r2SCAN+rVV10 predicts that Cs2LiScCl6 [#164] has a formation energy per atom of -2.46 eV atom⁻¹.
r2SCAN gives PrAlO3 [R-3c] a formation energy per atom of -3.58 eV atom⁻¹.
r2SCAN gives Ca2SmNi2 [#12] a formation energy per atom of -0.16 eV atom⁻¹.
r2SCAN+rVV10 predicts that TlBiF8 [#2] has a formation energy per atom of -1.99 eV atom⁻¹.
r2SCAN predicts that SrCaZnF6 [#63] has a formation energy per atom of -3.64 eV atom⁻¹.
r2SCAN gives NaCa2Cu2Si2 [#71] a formation energy per atom of -0.11 eV atom⁻¹.
r2SCAN+rVV10 gives CsMgPt5Bi2 [#123] a formation energy per atom of -0.48 eV atom⁻¹.
r2SCAN gives Cd2Ta2O7 (cadmium pyrotantalate) [#227] a formation energy per atom of -2.50 eV atom⁻¹.
r2SCAN gives MgSiF6 [R-3] a formation energy per atom of -3.61 eV atom⁻¹.
r2SCAN gives tetragonal dimanganese antimonide a formation energy per atom of -0.17 eV atom⁻¹. Experimentally, it has a formation enthalpy of -0.113 eV/atom (298 K).
r2SCAN gives ZrOSe [#129] a formation energy per atom of -2.60 eV atom⁻¹.
PBEsol predicts that Ho2IrPt [#123] has a formation energy per atom of -1.02 eV atom⁻¹.
PBEsol predicts that Li4MoO5 [C2/c] has a formation energy per atom of -2.18 eV atom⁻¹.
r2SCAN predicts that LiMg2InO4 [#65] has a formation energy per atom of -2.43 eV atom⁻¹.
r2SCAN gives KBrF6 (potassium hexafluorobromate) [#166] a formation energy per atom of -1.56 eV atom⁻¹.
r2SCAN+rVV10 predicts that Pt2Bi3Sb [#148] has a formation energy per atom of -0.32 eV atom⁻¹.
r2SCAN predicts that Nd2NiIrC4 [Pmm2] has a formation energy per atom of -0.36 eV atom⁻¹.
r2SCAN gives Pd8In2Po [#123] a formation energy per atom of -0.41 eV atom⁻¹.
r2SCAN+rVV10 gives Ba2NbO4 [I4/mmm] a formation energy per atom of -3.09 eV atom⁻¹.
r2SCAN predicts that SrCa2Bi2 [#164] has a formation energy per atom of -1.10 eV atom⁻¹.
r2SCAN predicts that AcAgSi [#109] has a formation energy per atom of -0.54 eV atom⁻¹.
r2SCAN gives LiYF4 [P4/nbm] a formation energy per atom of -4.05 eV atom⁻¹.
r2SCAN+rVV10 predicts that LiAlS2 [P3m1] has a formation energy per atom of -1.28 eV atom⁻¹.
r2SCAN+rVV10 gives Na2Mg2Hf6Tc5 [#139] a formation energy per atom of -0.30 eV atom⁻¹.
r2SCAN predicts that monoclinic GaAlO3 [#12] has a formation energy per atom of -2.69 eV atom⁻¹.
r2SCAN gives Th4CuAl7 [Fmm2] a formation energy per atom of -0.46 eV atom⁻¹.
r2SCAN gives Ti2Cu3P4 [#6] a formation energy per atom of -0.60 eV atom⁻¹.
r2SCAN predicts that Ag3PSe4 [#31] has a formation energy per atom of -0.16 eV atom⁻¹.
r2SCAN gives Mg5Cu3Sb5 [#156] a formation energy per atom of -0.30 eV atom⁻¹.
r2SCAN predicts that AlPaO4 [I41/a] has a formation energy per atom of -3.61 eV atom⁻¹.
r2SCAN+U gives Sr2MnSbO6 [#87] a formation energy per atom of -2.53 eV atom⁻¹.
r2SCAN gives Ba3Sm4O9 [#146] a formation energy per atom of -3.35 eV atom⁻¹.